Formula  System  Functional  Remark  Hf 4f7/2 binding energy (referenced to the vacuum level of the adsorbate-free surface, calibrated to one measured line) [eV]
hydroxylated (1̄11) surface of monoclinic HfO₂ with 2.3 terminal and 2.3 bridging OH groups per nm²  surface Hf atom (bonded to 6 O, and to Cl of the adsorbate; 1.6 Å below the adsorbate-free surface's top heavy atom; one of 3 alike) beside intact adsorbed ZrCl4, coverage 0.76 × 10¹⁴ cm⁻²  PBEsol ΔSCF on r2SCAN+rVV10 geometries  its lab check passed, but had no case like this; its calibration, in a metal, may not carry over; at best metastable, as a reacted form is lower; a bond of the surface opens; less sure for a transition metal in a compound  21.15
(101) surface of α-cristobalite SiO₂ with a single-silanol density of 4.9 nm⁻²  Hf atom (in C13H17Hf; bonded to 11 C, and to O of the surface) of the adsorbed product of the step O-H* + Hf(MeCp)2Me(OMe) → O-Hf(MeCp)2Me* + MeOH, coverage 0.61 × 10¹⁴ cm⁻²  HSE06 ΔSCF on r2SCAN+rVV10 geometries  its lab check passed, but had no case like this; its calibration, in a metal, may not carry over; the product may have lower forms; less sure for a transition metal in a compound  21.20